First-principles data

crystal & space group & case & functional & remark & result \\
\hline
uncovered (0001) face of cobalt & - & gain peak (mostly the N-H stretch of NH bonded to C and two Co) in the infrared difference spectrum (after less before, reacting groups only, field normal to the surface, 20 cm-1 line width) of the step aniline → NHPh* + H* (aniline dissociates at a bond to H), 0.8 nm² supercell & r2SCAN+rVV10 & such values missed their lab check in r2SCAN+rVV10; the product may have lower forms & band position (harmonic approximation) 3358 cm⁻¹ \\
monoclinic indium gallium zinc oxide (InGaZnO4) & P2/m & N-on-O substitution paired with an In monovacancy (NO–VIn), Ga and Zn ordered in rows, charge +1, spin 1/2, on the In site with 6 O at a mean 2.19 Å and the O site with 1 Ga and 3 In at a mean 2.15 Å, about C1 symmetry, nucleus: In with 6 O at 2.11 to 2.46 Å, 2.85 Å from the atom with the most spin & PBEsol on HSE06 geometries & - & quadrupolar coupling constant CQ of ¹¹⁵In -257 MHz; Voronoi spin population of the atom 0.009 electrons \\
a-InZnO (In:Zn = 1:5) & - & Zn atom (bonded to 4 O; 3.90 Å from the defect) at an O vacancy holding one H (charge +1; as H on metal; the missing O was bonded to 2 In and 1 Zn; nearest metals Zn at 2.0 Å, In at 2.1 Å, In at 2.5 Å, Zn at 2.8 Å and Zn at 3.2 Å) & LAK on r2SCAN geometries & such values missed their lab check; a learned potential made the glass & ⁶⁷Zn quadrupolar coupling constant C_Q -12.2 MHz \\
O replacing N near the interface between an Al2O3 overlayer and GaN(0001) & - & 1.1 Å into GaN from interface 2, N-polarity (000-1) face of GaN touching Al2O3, 1 bonds to Al and 3 to Ga & HSE06 hybrid DFT & one site in one model & total spin magnetic moment (q = -1) 0.00 Bohr magnetons; length of the shortest bond formed by the O atom, with Al, charge state -1 1.785 Å; IAO partial charge on O (charge state -1) -0.83 e \\
ferroelectric LiNbO3 & R3c & Ni on Nb's site, in the growth that favours it most, with chemical potentials relative to the elements of -1.31 eV for Ni and -7.72 eV for Nb & r2SCAN with HSE06 band edges & not checked against measurements & defect formation energy ΔHD,q (q = +2, EF = EV) 0.71 eV; defect formation energy ΔHD,q (q = +1, EF = EV) 2.04 eV; defect formation energy ΔHD,q (q = 0, EF = EV) 3.70 eV; defect formation energy ΔHD,q (q = -1, EF = EV) 5.20 eV; defect formation energy ΔHD,q (q = -2, EF = EV) 7.45 eV; defect formation energy ΔHD,q (q = -3, EF = EV) 9.72 eV \\
low-density amorphous SiO2 network & - & one NO molecule, most stable site in a single supercell, center 3.17 Å from the nearest unperturbed host atom, shortest guest–host distance d(N–O) = 2.97 Å & rev-vdW-DF2 on r2SCAN+rVV10 geometries & not checked against measurements; the glass is a bond-switching model; the search can miss sites where the gas takes an electron or reacts & solution energy E_sol (gas-phase reference, negative = bound) -0.26 eV \\
reaction TiCp2* → Ti(Cp)* + (Cp)* on Si-terminated TiSi(210) (axes b < c < a) & - & - & harmonic transition-state theory on optB88-vdW//rev-vdW-DF2 & the same calculation in rev-vdW-DF2 missed its lab check on barriers; DFT didn't follow the whole path & log10 kb (s⁻¹ per site, unit coverages) at 300 °C 4.8 \\
diamond-cubic germanium & - & interstitial Zn atom (Zn_{i}), at the measured lattice, charge +1, spin 1/2, about Td symmetry, nucleus: Ge with 4 Ge at 2.45 to 2.51 Å and 1 Zn at 2.57 Å, 2.57 Å from the atom with the most spin, mean of 4 alike & PBEsol on HSE06 geometries & probably depends on the cell's size; the isotropic part lacks core polarization & isotropic ⁷³Ge hyperfine constant -29.7 MHz; ⁷³Ge dipolar hyperfine constant T (A∥ = a_iso + 2T) -0.04 MHz \\